Calculations on Ti3O (P-31c) (r2SCAN structure) with r²SCAN yield a ballistic conductance per area (across the (0001) plane) of 0.285 ×10¹⁵ S/m², a ballistic conductance per area (across the (10-10) plane) of 0.162 ×10¹⁵ S/m², a ballistic conductance per area (across the (11-20) plane) of 0.165 ×10¹⁵ S/m² and a ballistic conductance per area (across the (10-11) plane) of 0.199 ×10¹⁵ S/m². Calculations on an In atom (with a share of the trapped electrons; neighbours O at 2.14, 2.14, 2.31 and 2.58 Å; H at 2.31 Å; nearest metal Zn at 2.60 Å; 2.27 Å from the defect) at an O vacancy holding one H (charge -1; as H on metal; the missing O was bonded to 1 In and 2 Ga; nearest metals Ga at 1.6 Å, In at 2.3 Å, Ga at 2.6 Å, Zn at 3.5 Å and Ga at 3.5 Å) in underdense amorphous InGaZnO4 of density 5.53 g/cm³ with r2SCAN ΔSCF (remark: not checked against measurements; a learned potential made the glass; metals trap two of the electrons, and in HSE06 such forms are almost never as stable as charge +1; includes a lasting rearrangement of the glass; without the cell's charged background, about 0.2 eV higher per unit of positive charge) yield a core-level In 3d binding-energy shift (relative to its element's mean in the defect-free film) of -0.43 eV. Calculations on Cl adsorbed on clean Si(100)-p(2×2) with tilted dimers, 13.5 atoms/nm² (1.18 nm² surface cell) with r2SCAN+rVV10 (remark: a rebuilt layer, which a real surface needn't reach; from a provisional projection) yield a mean ICOHP of the intact back bonds to Si before the modification (surface Si bonded to 1 Cl of the added atoms) of -5.30 eV and a mean ICOHP of the intact back bonds to Si after the modification (surface Si bonded to 1 Cl of the added atoms) of -5.45 eV. Calculations on the H interstitial (H_i) in zinc-blende BP (q = -1, without phonon-carrier scattering) with r2SCAN + T-matrix and Boltzmann transport (remark: this method missed its lab check on dopants that give free carriers) yield a threshold defect concentration (lowering the lattice thermal conductivity at 300 K by 10%) of 7.7e+18 cm⁻³ and a threshold defect concentration (lowering the lattice thermal conductivity at 300 K by 50%) of 2.4e+20 cm⁻³. Calculations on the dissociation of gaseous Ni(CO)3(PF3)⁻ into Ni(CO)3⁻ and PF3 with ωB97M-V//ωB97X-D3(BJ) (remark: not checked against measurements) yield a dissociation energy at 0 K of 0.32 eV. With DD-PBE0 on HSE06 geometries, we obtain for the F-vacancy pair (F_C–V_Si) in 4H-SiC (4H polytype, charge -2, spin 1/2, on the hexagonal site of Si and the quasi-cubic site of C, about C1 symmetry, nucleus: C with 4 Si at 1.88 to 1.92 Å, 2.91 Å from the atom with the most spin) an isotropic ¹³C hyperfine coupling a of 18.2 MHz, an axial ¹³C hyperfine coupling b (A∥ = a + 2b) of 3.75 MHz and a net spin on the atom (in its Voronoi cell) of 0.035 electrons. Calculations on on Ru(10-11), the step Ru(cyclo-CH2CHCHCHCHCH)(CO)3(a) → Ru(CO)3(a) + cyclo-CH2CHCHCHCHCH(a) with RPBE//rev-vdW-DF2 (remark: this method puts whole depositions too far uphill; a ligand is bound by another atom than usual) yield a reaction energy (each species adsorbed separately) of -0.52 eV. With PBE0-D3(BJ)/SMD//B3LYP-D4 with no outer waters and a literature proton hydration energy, we obtain for H⁺ release from aqueous [Ru(OH)2(H2O)4]⁺ to form dissolved [Ru(OH)3(H2O)3] (remark: the same calculation in ωB97M-V/SMD missed its lab check; the method's mean absolute error on like measurements is 4.1 log units) a pKa at 25 °C of 8.7. Calculations on one Ar atom in hydrogenated amorphous silicon carbonitride (SiCN:H) with 21% H (modelled as Si46N32C26H28) (at one cell's bottleneck, in a ring of 9 Si, 4 C and 5 N atoms, centred 1.34 Å from the nearest atom of the undisturbed glass, closest contact Ar to H 2.05 Å) with rev-vdW-DF2 on r2SCAN+rVV10 geometries (remark: not checked against measurements; the glass is a bond-switching model) yield a barrier to permeation (highest point of the easiest path through the glass, relative to the free gas) of 2.79 eV and a barrier to diffusion (highest point of the easiest path through the glass, relative to the lowest site) of 2.60 eV. Calculations on Al(Me-amd)I adsorbed on Al/Sc-terminated Al3Sc(111) (Me-amd: N,N'-dimethylacetamidinate) with rev-vdW-DF2 yield a C-C bond length within the adsorbate of 1.49 Å and a Al-I bond length within the adsorbate of 2.65 Å. Calculations on the O-transfer step from adsorbed CH2CO to the Mo(110) surface, CH2CO* → CH2C* + O* with r2SCAN+rVV10//rev-vdW-DF2 (remark: the same calculation in rev-vdW-DF2 missed its lab check) yield an activation barrier from the adsorbed reactant of 0.45 eV and an energy of the transition state relative to the gas-phase reactant of -2.62 eV. With HSE06 on r2SCAN geometries, we obtain for an O atom (bonded to 4 In; 2.96 Å from the defect) at interstitial H (charge -1; as H on metal; nearest metals In at 1.8 Å, In at 1.9 Å, In at 3.2 Å, In at 3.3 Å and In at 3.4 Å) in amorphous In2O3 (remark: such values missed their lab check; a learned potential made the glass; usually not the lowest form at this charge; includes a lasting rearrangement of the glass) a quadrupole coupling C_Q of ¹⁷O of 2.71 MHz. Calculations on the gas-phase reaction CH3CH2OH + cyclo[OSiH2OSiH2OSiH2OSiH2] → CH3CH2OSiH2OSiH2OSiH2OSiH2OH (second reactant: a molecular model of a siloxane ring of four Si; surface modeled: silica) with r2SCAN-D4//ωB97X-D3(BJ) (remark: not checked against measurements) yield a reaction enthalpy at 298 K of -18.9 kJ/mol. Calculations on the gas-phase reaction [InCl2(NEtMe)]2 → 2 InCl2(NEtMe) with CCSD(T)//PBE0-D3(BJ) (remark: not checked against measurements) yield a dissociation enthalpy at 298 K of 260.0 kJ/mol. Calculations on the ligand transfer F* + Al(CH3)3 → CH3* + AlF(CH3)2, which hands CH3 to a top Hf atom (originally bonded to 6 F) on HfF4(100) (1.52 nm² surface cell) with ωB97M-V//r2SCAN+rVV10 (remark: not checked against measurements) yield an adsorption energy before reaction (negative if bound) of -1.46 eV, a reaction energy (from the separated reactants to the separated products) of 0.14 eV, a reaction energy (from the separated reactants to the adsorbed products, before desorption) of -1.78 eV and a desorption energy of the gaseous product of 1.92 eV. With r2SCAN with half a core hole, we obtain for an O atom (neighbours Ga at 1.78 Å (which has 4 O), Ga at 1.80 Å (4 O), Zn at 2.16 Å (5 O)) in amorphous In-Ga-Zn-O (In:Ga:Zn = 1:3:6) (defect-free, melt-quenched sample 2, broadened by 1 eV, energy scale aligned to the experimental peak of ZnO) (remark: not checked against measurements; a learned potential made the glass) a peak cross-section of the O K-edge absorption (1st of 5 peaks) of 0.77 Mb, a peak cross-section of the O K-edge absorption (2nd of 5 peaks) of 1.05 Mb, a peak cross-section of the O K-edge absorption (3rd of 5 peaks) of 1.07 Mb, a peak cross-section of the O K-edge absorption (4th of 5 peaks) of 0.51 Mb and a peak cross-section of the O K-edge absorption (5th of 5 peaks) of 0.56 Mb. With r2SCAN ΔSCF, we obtain for an O atom (neighbours Zn at 1.96 Å (which has 4 O), Zn at 2.00 Å (5 O), In at 2.16 Å (6 O), In at 2.18 Å (6 O)) in amorphous In-Zn oxide (In:Zn = 1:5) (defect-free, quenched sample 1) (remark: not checked against measurements; a learned potential made the glass) a core-level O 1s binding-energy shift (relative to its element's mean in the defect-free film) of -0.27 eV. With HSE06-D3(BJ)//r2SCAN+rVV10, we obtain for the reaction O-H* + Ru(EtCp)2 → O-Ru(EtCp)* + EtCpH (Ru(EtCp)2 = bis(ethylcyclopentadienyl)ruthenium) at a full inhibitor layer of CF3COOH (bound by CF3COOH + OH* → C2O2F3* + H2O; 3.4 per nm²) on a-SiO2 with a surface OH coverage of 4.1 per nm² (1.45 nm² supercell) (remark: not checked against measurements; one patch of a glass that a learned potential made; the separated products may be too high; the slab has a lower form) a reaction energy (from the separated reactants to the separated products) of 2.55 eV. With r2SCAN+rVV10, we obtain for PCl3 adsorbed on fluorinated monoclinic HfO2(-111), with 18.3 F per nm² (coverage 0.76 per nm², intact) (remark: the surface is metastable, as it has a lower form) a net Bader charge on the adsorbate of 0.10 e and a vacuum level shift on adsorption of -0.29 eV. Calculations on an O atom (bonded to 3 Ga; 2.77 Å from the defect) at interstitial H (charge -1; as H on metal; nearest metals Ga at 1.7 Å, Ga at 2.0 Å, Ga at 2.2 Å, Ga at 2.7 Å and Ga at 2.9 Å) in amorphous Ga-Zn oxide (Ga:Zn = 5:1) with LAK on r2SCAN geometries (remark: such values missed their lab check; a learned potential made the glass; usually not the lowest form at this charge) yield a quadrupole coupling C_Q of ¹⁷O of 5.80 MHz. With HSE06 on r2SCAN geometries, we obtain for a Zn atom (neighbours O at 1.90, 1.92, 1.94 and 2.12 Å; nearest metal Zn at 2.66 Å; 3.96 Å from the defect) at interstitial H (charge 0; as H on metal; nearest metals Zn at 1.7 Å, Zn at 2.0 Å, Zn at 3.0 Å, Zn at 3.2 Å and In at 3.3 Å) in amorphous In-Ga-Zn oxide (In:Ga:Zn = 1:1:4) (remark: a learned potential made the glass; the structure isn't a minimum in HSE06; this form is never the stable one in HSE06) a net s spin on the atom (in its PAW sphere) of -0.002 electrons, a net p spin on the atom (in its PAW sphere) of -0.001 electrons and a net d spin on the atom (in its PAW sphere) of 0.004 electrons. Calculations on an O atom (bonded to 1 Ga and 2 Zn; 2.90 Å from the defect) at interstitial H (charge -1; as H on metal; nearest metals Ga at 1.6 Å, Zn at 1.8 Å, Ga at 3.0 Å, Ga at 3.3 Å and Zn at 3.4 Å) in amorphous In-Ga-Zn-O (In:Ga:Zn = 1:3:2) with LAK on r2SCAN geometries (remark: such values missed their lab check; a learned potential made the glass; usually not the lowest form at this charge) yield a quadrupole coupling C_Q of ¹⁷O of 5.18 MHz. Calculations on the etch step (*N)SiF3 + H2O(g) + H2O(g) → *NH + H2O(g) + SiF3(OH)(g) (H2O breaking the last Si-N back bond, with a second H2O as the proton's relay; once the site has reacted with 2 HF; the site also has a dative bond) on β-Si3N4(0001) with surface densities of 6.0 NH2/nm² and 6.0 NH/nm² (1.50 nm² surface cell) with ωB97M-V//r2SCAN+rVV10 with a CCSD(T) cluster correction (remark: r2SCAN+rVV10 missed its lab check on barriers; a higher saddle may lie on the way; other bonds change too; the by-product is still bonded; the reference surface relaxed to a lower form) yield a reverse barrier (from the adsorbed products) of 1.75 eV and an overall barrier (largest rise from any state to a later one, desorption included) of 1.28 eV. Calculations on the reaction O-AlMe(OiPr)* + O3 → O-Al(OiPr)(OOOMe)* (oxidant's insertion; following O-H* + AlMe2(OiPr) → O-AlMe(OiPr)* + CH4; the grafted Al is bonded to one O and one OH of the surface) on hydroxylated α-Al2O3(0001) with 15.3 bridging OH/nm² (1.37 nm² surface cell) with r2SCAN+rVV10 (remark: not checked against measurements; a barrierless path may exist; a higher saddle may lie on the way; a lower path may exist; one determinant describes ozone poorly; the saddle covers only a later part of the step; the saddle may be that of another motion) yield an activation barrier (from the start of the path) of 0.12 eV, a transition-state energy (relative to the separated reactants) of -1.43 eV and a reverse barrier of 2.22 eV.